DFT results

orthorhombic Mo1 S9 W2 (Cmmm) by r2SCAN -> D(E) averaged from about 0.4 eV below to about 0.4 eV above EF 0.549 states/eV per atom
Nb5N6 (P63/mcm), +1.5% biaxial strain in the (0001) plane by PBEsol -> D(E) averaged from about 0.4 eV below to about 0.4 eV above EF 0.320 states/eV per atom, E_strained − E_unstrained 8.707 meV atom⁻¹, average in-plane stress (tensile positive) 8.461 GPa
orthorhombic Hf1 O8 Ti1 V2 (Cmm2), (010) plane strained biaxially by -2% by PBEsol -> D(E) averaged from about 0.4 eV below to about 0.4 eV above EF 0.360 states/eV per atom, spin polarisation of the electronic states near the Fermi level 85.86 %, maximum local spin moment 0.969 μ_B, E_strained − E_unstrained 17.71 meV atom⁻¹, average in-plane stress (tensile positive) -13.73 GPa
monoclinic Cr1 N3 Ti2 (C2/c) by PW91 -> D(E) averaged from about 0.4 eV below to about 0.4 eV above EF 0.490 states/eV per atom, spin polarisation of the electronic states near the Fermi level 0.38 %, maximum local spin moment 1.815 μ_B
beta-MnAu by AM05 -> D(E) averaged from about 0.4 eV below to about 0.4 eV above EF 0.594 states/eV per atom, maximum local spin moment 3.737 μ_B [measured: MnAu (distorted CsCl type, P4/mmm): ordered moment 3.5 μB (for Mn)]
monoclinic Mn1 Pd1 (C2/m), pressurized to 6 GPa by PBEsol -> D(E) averaged from about 0.4 eV below to about 0.4 eV above EF 0.775 states/eV per atom, maximum local spin moment 3.436 μ_B [measured: Mn1 Pd1 (CuAuI type, P4/mmm) at ambient pressure: ordered moment 4.4 μB (for Mn, 298 K, neutron diffraction)]
tetragonal N2 Nb1 Zr1 (P4/mmm) by optB86b-vdW -> D(E) averaged from about 0.4 eV below to about 0.4 eV above EF 0.430 states/eV per atom
NbTi3O8 (C2/m), +1.2% biaxial strain in the (100) plane by PBEsol (remark: doubtful: the average over energy may be far from the value at the Fermi level itself, and can even change the other way) -> D(E) averaged from about 0.4 eV below to about 0.4 eV above EF 0.362 states/eV per atom
chromite (FeCr2O4), +2% strain along the [110] axis, no transverse cell relaxation by PBEsol (remark: doubtful) -> D(E) averaged from about 0.4 eV below to about 0.4 eV above EF 0.451 states/eV per atom, spin polarisation of the electronic states near the Fermi level 88.83 %
Hf2ZrNbO8 (Amm2) by LDA (remark: doubtful) -> D(E) averaged from about 0.4 eV below to about 0.4 eV above EF 0.305 states/eV per atom
cubic Ga1 Se8 W4 (F-43m) by GFN1-xTB (tight binding) (remark: doubtful: the average over energy may be far from the value at the Fermi level itself, and can even change the other way) -> D(E) averaged from about 0.4 eV below to about 0.4 eV above EF 0.398 states/eV per atom
orthorhombic N6 Nb4 Ti1 V1 (Pmm2) by r2SCAN -> D(E) averaged from about 0.4 eV below to about 0.4 eV above EF 0.506 states/eV per atom